DFT results

1. monoclinic CdSbBr [P2₁/m]: HSE06+D3(BJ) calculated band-gap energy 1.26 eV
2. rhombohedral ZnLiH₃ [R3̄c]: GGA-PBEsol calculated band-gap energy 2.07 eV
3. tetragonal Ni₂TaB₂ [I4/mmm]: HSE12+SOC calculated band-gap energy 0.00 eV
4. rhombohedral InLiTe₂ [R3̄m], on the lattice of LiLuTe2: GGA-PBEsol calculated band-gap energy 0.00 eV [expt.: unstrained InLiTe2 (tetragonal, I-42d): band gap 1.5 eV (direct)]
5. tetragonal Ti₂YN₃ [I4/mmm], at 3 GPa: rMS-RPBEl calculated band-gap energy 0.00 eV
6. BeZn4SSe4 [R3m]: HSE calculated band-gap energy 2.72 eV
7. rhombohedral GaB [R3m]: HISS calculated band-gap energy 0.00 eV
8. tetragonal Ga₂BeSiN₄ [I4̄2m]: rSCAN calculated band-gap energy 3.96 eV
9. hexagonal NbTa₂N₃ [P6̄2c]: HSE calculated band-gap energy 0.00 eV
10. rhombohedral GaMg₂Ag [R3m]: GGA-PBEsol calculated band-gap energy 0.00 eV
11. Li3LuBr6 [R3]: HISS+SOC calculated band-gap energy 6.14 eV
12. monoclinic HfSnO₃ [P2₁/m]: mBEEF calculated band-gap energy 1.94 eV
13. cubic BiIrTi₆ [Pm3̄], +1% biaxial strain in the (001) plane: HSE calculated band-gap energy 0.00 eV
14. monoclinic In₂S₃ [C2/m], on the lattice of Sn2S3: r2SCAN+rVV10 calculated band-gap energy 0.96 eV [expt.: unstrained In2S3 (β, I41/amd): band gap 2.1 eV (indirect)]
15. cubic SnCuPdSc [F4̄3m]: r2SCAN+SOC calculated band-gap energy 0.00 eV
16. orthorhombic Al₂Ga₂N₃Sb [Cmm2]: HSE calculated band-gap energy 0.00 eV